Computed values

* Ba2Co(BO3)2 [C2/m, #12]: r2SCAN+U spacing between the uppermost valence band and the next one of like spin 0.00 eV
* Tl2TaBr4Cl2 [C2/m, #12]: r2SCAN+rVV10 spacing between the uppermost valence band and the next one of like spin 2.17 eV